Simulation summary

When one impact of a neutral 25 eV Ar atom on partially F-exchanged Cl–Si(100)-(2×1), one Cl per dimer atom before 3.4 exchanges of Cl for F per nm² (perpendicular incidence, path 1.55 Å from F lying 1.5 Å above the top and 1.89 Å from Si lying at the top itself, slab temperature 0 K) is calculated with r2SCAN molecular dynamics (remark: one trajectory, not a mean), the greatest depth of the Ar (below the host's highest atom, negative above it) is 1.09 Å, the closest approach of the projectile to any Cl atom is 2.61 Å, the closest approach of the projectile to any F atom is 1.86 Å, the closest approach of the projectile to any Si atom is 1.87 Å, the greatest recoil energy of any of the slab's Si atoms is 3.00 eV and the greatest recoil energy of any of the slab's Cl atoms is 0.90 eV.

We ran DD-r2SCAN on In on Hf's site next to Si on Hf's site in monoclinic HfO2 in P21/c (in its lowest form at each charge) (remark: not checked against measurements) and found that its lowest principal value of the elastic dipole (positive if it expands the crystal) (charge -1, Fermi level at the valence band top) is -14.7 eV, its middle principal value of the elastic dipole (positive if it expands the crystal) (charge -1, Fermi level at the valence band top) is 7.4 eV and its highest principal value of the elastic dipole (positive if it expands the crystal) (charge -1, Fermi level at the valence band top) is 12.6 eV.

We ran rev-vdW-DF2 on Ta(CH3OH)(CH3O)4N adsorbed on N-terminated ε-TaN(10-11) (remark: this method missed its lab check; some starts fell apart, so it may be short-lived) and found that its formation energy (against Ta(s), CH4(g), H2O(g), NH3(g) and H2(g)) is -2.63 eV.

When Ga_Si in 3C-silicon carbide in F-43m (3C polytype, charge 0, spin 1/2, about C3v symmetry, nucleus: C with 3 Si at 1.86 Å and 1 Ga at 2.11 Å, with the most spin) is calculated with DD-PBE0 on HSE06 geometries, the isotropic ¹³C hyperfine coupling a is 20.2 MHz, the axial ¹³C hyperfine coupling b (A∥ = a + 2b) is 26.7 MHz and the net spin on the atom (in its Voronoi cell) is 0.273 electrons.

When an O atom (neighbours Zn at 1.89 Å (which has 4 O), In at 2.04 Å (4 O), In at 2.20 Å (6 O)) in amorphous indium gallium zinc oxide with an atomic ratio of In:Ga:Zn = 2:3:1 (non-defective cell, melt-quench realization 3, spectrum broadened by 1 eV, photon energies calibrated using the experimental ZnO peak) is calculated with LAK with a full core hole on r2SCAN geometries (remark: not checked against measurements; a learned potential made the glass), the peak cross-section of the O K-edge absorption (1st of 3 peaks) is 0.80 Mb, the peak cross-section of the O K-edge absorption (2nd of 3 peaks) is 0.58 Mb and the peak cross-section of the O K-edge absorption (3rd of 3 peaks) is 0.62 Mb.

When AlAs (F-43m) with S on 6.25% of the As sites (1.4×10²¹ cm⁻³) (periodic array of neutral dopants, at the undoped r2SCAN lattice, no spin-orbit coupling) is calculated with TASK on r2SCAN geometries (remark: not checked against measurements), the calculated band gap of the undoped host is 2.451 eV.

We ran HSE06 on amorphous indium tin zinc oxide (In:Sn:Zn = 1:1:1 in atomic ratio) with interstitial hydrogen (averaged over sites) (remark: a learned potential made the glass; not checked against measurements; leaves out levels buried in the valence band, so may be too shallow; some of its traps are shallow in r2SCAN, and may ionise in a larger cell) and found that its filled Kohn-Sham defect level relative to the conduction band minimum (charge -1, as a hydroxyl beside two trapped electrons) is -0.67 eV.

We ran r2SCAN+rVV10 on a single Ag adatom on bare ZrN(100) (remark: the program warned about an electronic state) and found that its distance to the nearest Zr atom (at the easiest hop's saddle) is 2.84 Å, its height above the clean surface's outermost atom (at the easiest hop's saddle) is 2.64 Å, its Bader charge (at the easiest hop's saddle) is -0.58 e and its magnitude of its Hirshfeld spin moment (at the easiest hop's saddle) is 0.00 μB.

We ran r2SCAN on an O atom (bonded to 4 In at 2.18 to 2.35 Å) in amorphous In-Ga oxide (In:Ga = 3:1) (defect-free, quenched sample 6) (remark: such values missed their lab check; a learned potential made the glass; the sign means little, as η is near 1) and found that its quadrupole coupling C_Q of ¹⁷O is 2.36 MHz and its field-gradient asymmetry η is 0.90.

We ran harmonic transition-state theory on r2SCAN+rVV10//rev-vdW-DF2 on the surface reaction RhH(CO)4_ads → Rh(CO)4_ads + H_ads on Rh(111) with 7.9 × 10¹⁴ cm⁻² of preadsorbed CO (slab cell with a surface area of 1.01 nm²) (remark: the same calculation in rev-vdW-DF2 missed its lab check on clean surfaces' barriers; only an estimate, as no saddle converged; the slab's lower magnetic state isn't used; may be too fast, as any rise to the separated fragments isn't counted) and found that its log10 of the reaction probability per collision from the gas (300 °C, if the layer doesn't block it) is 0.0.

When Br at a vacancy trap on the W sublattice of tungsten mononitride (WN) in Pm-3m (Br coordinated by 3 W and 7 N, host N displaced from the lattice sites) is calculated with r2SCAN (remark: not checked against measurements; the lowest interstitial has a host atom off its site, which may take a high barrier to reach; in the undisturbed crystal it would dissolve less, bind to vacancies much more strongly and perhaps move faster; the small cell strains the interstitial, raising its energy), the binding energy of interstitial Br to the vacancy (positive if they attract, without zero-point energy) is 4.66 eV and the binding energy of interstitial Br to the vacancy (positive if they attract, with zero-point energy) is 4.66 eV.

When (001)-oriented polar orthorhombic ZrO2 (space group Pca2_1) between short-circuited (110)-oriented tungsten electrodes (8 cation planes thick, bcc W strained to fit the film, abrupt single-domain model, polarization counted from cubic fluorite, with 1 O removed for each outermost cation at its top interface, polarized toward the top interface) is calculated with TASK on r2SCAN+rVV10 geometries (remark: the same calculation in HSE06 missed its lab check), the electron barrier (interface that the polarization points away from) is 1.65 eV, the electron barrier (interface that the polarization points toward) is 0.59 eV, the hole barrier (interface that the polarization points away from) is 3.48 eV and the hole barrier (interface that the polarization points toward) is 4.54 eV.

When a Hf atom (bonded to 4 N, and to 2 O of the surface) of intact adsorbed Hf(NMe2)4 on hydroxylated (001) surface of anatase TiO2 with 4.7 terminal OH groups per nm² (adsorption density 0.78 nm⁻²) is calculated with r2SCAN ΔSCF on r2SCAN+rVV10 geometries (remark: not checked against measurements; the real surface's full reconstruction is left out; at best metastable, as a reacted form is lower; less sure for a transition metal in a compound), the core-level Hf 4f7/2 binding-energy shift (relative to Hf bonded to 4 N in gaseous Hf(NMe2)4) is 1.23 eV, the initial-state part of the Hf 4f7/2 shift (relative to Hf bonded to 4 N in gaseous Hf(NMe2)4) is 2.36 eV and the final-state (screening) part of the Hf 4f7/2 shift (relative to Hf bonded to 4 N in gaseous Hf(NMe2)4) is -1.13 eV.

When an O atom (bonded to 3 Ga; 3.22 Å from the defect) at an O vacancy holding one H (charge +1; as H on metal; the missing O was bonded to 3 Ga; nearest metals Ga at 1.8 Å, Ga at 2.0 Å, Ga at 2.1 Å, Ga at 3.1 Å and Ga at 3.6 Å) in indium gallium oxide (amorphous, 1 In per 5 Ga) is calculated with HSE06 on r2SCAN geometries (remark: such values missed their lab check; a learned potential made the glass), the quadrupole coupling C_Q of ¹⁷O is 6.17 MHz.

When the reaction MoP(PF3)4* → MoP(PF3)3* + PF3* on Mo/N-terminated β-Mo2N(001) is calculated with harmonic transition-state theory on r2SCAN+rVV10//rev-vdW-DF2 (remark: the same calculation in rev-vdW-DF2 missed its lab check on barriers; the barrier may be too low, as DFT didn't follow the whole path; an earlier saddle may be higher), the log10 of the backward rate constant in s⁻¹ (300 °C, per site at unit coverages) is -0.4.

When a Co atom (bonded to 5 C, and to Cu of the surface; one of 2 alike) of intact adsorbed Co2(CO)8 on adsorbate-free Cu(111) (adsorption density 1.14 nm⁻²) is calculated with r2SCAN ΔSCF on r2SCAN+rVV10 geometries (remark: its lab check passed, but had no case like this; its calibration, in a metal, may not carry over; at best metastable, as a reacted form is lower; less sure for a transition metal in a compound), the core-level Co 2p3/2 binding energy (from the Fermi level, calibrated to one measured line) is 779.55 eV.

We ran r2SCAN+rVV10 on CF2 adsorbate on a GaN(10-10) slab whose top Ga each carry one F and whose top N each carry one H (molecular adsorbate, areal density 1.01 nm⁻²) (remark: at best metastable, as a reacted form is lower in r2SCAN+rVV10; a bond of the surface opens) and found that its net Bader charge on the adsorbate is -0.13 e and its vacuum level shift on adsorption is 0.39 eV.

When an N dangling bond (backed by two Si) with added H near the interface of Si3N4 on Si(001) (3.3 Å into the amorphous Si3N4 from interface 2) is calculated with r2SCAN (remark: one site in one model; shallow levels aren't counted; a lower structure may be missing), the stable charge across the gap of Si is 0.00 e.

When an O vacancy near the interface of SiO2 on the (0001) and (000-1) faces of 4H-SiC (3.5 Å into the amorphous SiO2 from interface 1, the Si face, (0001), of 4H-SiC against SiO2, total charge 0, reaction: Si-Si + HF → Si-F + H-Si) is calculated with r2SCAN+rVV10 (remark: one path at one site in one model; only one step of a longer route, starting from an intermediate; not checked against measurements), the energy of the initial state relative to the neutral site alone and HF in the gas is -0.04 eV, the energy of the transition state relative to the neutral site alone and HF in the gas is 0.67 eV and the energy of the final state relative to the neutral site alone and HF in the gas is -2.56 eV.

When a C atom (in C4H12NSi; bonded to 3 H and N; one of 2 alike) of reacted SiMe2(NMe2)2 (split into C4H12NSi (on Al and O) and C2H6N (on Al)) on bare (0001) surface of α-Al2O3 (adsorption density 0.73 nm⁻²) is calculated with HSE06 ΔSCF on r2SCAN+rVV10 geometries (remark: not checked against measurements; other products may be lower), the core-level C 1s binding-energy shift (relative to C bonded to 3 H and N in gaseous SiMe2(NMe2)2) is -0.11 eV.

We ran HSE06-D3(BJ)//r2SCAN+rVV10 on the reaction Si3H8(g) → Si2H5* + SiH3* (dissociative adsorption; Si2H5 goes to the Ge atom and SiH3 to the Sn atom) at the two atoms of one dimer (bare Ge and bare Sn) on otherwise H-covered Ge(001)-2×1 (2.56 nm² cell) (remark: not checked against measurements) and found that its adsorption energy before reaction (negative if bound) is -0.80 eV and its reaction energy (from the separated reactants to the product, at the best site found) is -2.21 eV.

When Ba on Si's site in β-Si3N4 in P63/m is calculated with HSE06 (remark: the host's gap may be too narrow), the transition level above valence band (+1/0) is 0.53 eV, the transition level below conduction band (+1/0) is 5.24 eV, the transition level above valence band (0/-1) is 1.06 eV and the transition level below conduction band (0/-1) is 4.71 eV.

We ran r2SCAN ΔSCF on an O atom (neighbours Ga at 1.86 Å (which has 5 O), Ga at 1.87 Å (4 O), Zn at 1.94 Å (3 O); 2.48 Å from the defect) at an O vacancy with one H 2.8 Å away (charge -1; as H on metal; the missing O was bonded to 2 Ga and 1 Zn; the metals nearest to the vacant site are Ga at 1.5 Å, Ga at 1.5 Å, Zn at 2.6 Å, Ga at 3.5 Å and Zn at 3.5 Å) in gallium zinc oxide (amorphous, 2 Ga per 1 Zn) (remark: not checked against measurements; a learned potential made the glass; metals trap two of the electrons; without the cell's charged background, about 0.2 eV higher per unit of positive charge) and found that its core-level O 1s binding-energy shift (relative to its element's mean in the defect-free film) is -0.78 eV.

When Mn diffusing along the (11-24)[1-100] STGB of hcp Ru is calculated with PBEsol (remark: the same calculation in r2SCAN missed its lab check), the activation energy including any defect formation (along [1-100]) is 2.76 eV, the activation energy including any defect formation (along [22-4-3]) is 2.05 eV, the activation energy in the easiest direction minus the bulk's is -3.21 eV and the activation energy in the easiest direction minus the bulk's, plus the segregation energy is -3.31 eV.

When the band of the bend of OH bonded to Si (mixed with the motion of the slab's own bonds; the 3rd highest in wavenumber of 3 such; one mode per cell) at the reacting site before the step O-H* + O-Hf(OH)3* → (O)2Hf(OH)2* + H2O (earlier: HfCl4 binds at O-H and loses Cl as HCl, then H2O replaces the grafted group's Cl with OH, releasing HCl (three times)) on amorphous SiO2 with a surface OH density of 4.1 nm⁻² (1.5 nm² per periodic cell) is calculated with PBEsol (remark: not checked against measurements; one small patch, and a learned potential made the glass; rough, from few k-points), the infrared intensity (per cell, summed over both in-plane directions) is 260 km/mol.

We ran r2SCAN molecular dynamics on a lattice F atom given an initial recoil energy in aluminium fluoride (AlF3) (α-AlF3, CN = 2 (Al), 176 atoms, 0 K, knock-on ~3° from [10-10], 49° from the closest bond, miss distance 0.3 Å to the F atom 5.0 Å in front, one MD run with 29.7 eV PKA energy) and found that its potential energy over the perfect crystal's (at 30.27 fs) is 14.28 eV, its potential energy over the perfect crystal's (at 45.41 fs) is 20.10 eV, its potential energy over the perfect crystal's (at 70.15 fs) is 21.70 eV, its potential energy over the perfect crystal's (at 101.1 fs) is 18.14 eV, its potential energy over the perfect crystal's (at 151.48 fs) is 17.30 eV and its potential energy over the perfect crystal's (at 226.79 fs) is 13.69 eV.

When an Na atom occupying an W site in amorphous WSi2 (averaged over sites) is calculated with PBEsol on r2SCAN geometries (remark: not checked against measurements; a learned potential made the glass; the glass settled further at some sites), the substitution energy (against bulk Na and bulk W) is 2.17 eV.

We ran transition-state theory on HSE06-D3(BJ)//r2SCAN+rVV10 on the reaction B(C2H5)3(g) → B(C2H5)2* + C2H5* (dissociative adsorption; B(C2H5)2 goes to the Al adatom and C2H5 to the Al rest atom) at an adatom and the nearest rest atom (bare Al and bare Al) on clean AlN(0001)-2×2 with Al adatoms (1.00 nm² cell) (remark: r2SCAN+rVV10 missed its lab check on barriers) and found that its log10 of the rate constant of crossing the barrier in s⁻¹ (from the adsorbed state, 1100 °C) is 10.8, its log10 of the rate constant of crossing the barrier in s⁻¹ (from the adsorbed state, 1350 °C) is 11.2 and its log10 of the rate constant of crossing the barrier in s⁻¹ (from the adsorbed state, 1600 °C) is 11.5.

When CH3CNCH3* dissociating to CH3CNCH2* + H* on Al/Cu-terminated θ-CuAl2(101) is calculated with RPBE//rev-vdW-DF2 (remark: not checked against measurements), the reaction energy (each species adsorbed separately) is 0.62 eV.

We ran HSE06 on r2SCAN geometries on an In atom (bonded to 6 O at 2.13 to 2.30 Å) in amorphous In-Zn oxide (In:Zn = 5:1) (defect-free, quenched sample 7) (remark: such values missed their lab check, which had only other elements; a learned potential made the glass) and found that its quadrupole coupling C_Q of ¹¹⁵In is 163 MHz.

When the elementary step N2O* → NO* + N* on Cl-covered Mo(110) with 8.9 preadsorbed Cl atoms per nm² (slab cell with a surface area of 1.12 nm²) is calculated with harmonic transition-state theory on r2SCAN+rVV10//rev-vdW-DF2 (remark: the same calculation in rev-vdW-DF2 missed its lab check on clean surfaces' barriers; the layer rearranges into a higher form than its reference, and a lower one may exist), the log10 of the backward rate constant in s⁻¹ (300 °C, per site at unit coverages) is -6.3 and the log10 of the reaction probability per collision from the gas (300 °C, if the layer doesn't block it) is 0.0.

When an ordered monolayer of the carboxylic acid C7HF5O2 (R-COOH → RCOO* + H*, R = pentafluorophenyl, H* on a surface anion) on bare monoclinic ZrO2(-111) substrate (3.38 × 10¹⁴ molecules/cm², 3 per cell) is calculated with rev-vdW-DF2, the mean number of bonds to the surface is 2 per molecule and the mean bond length from the molecule's O to the surface's Zr is 2.26 Å.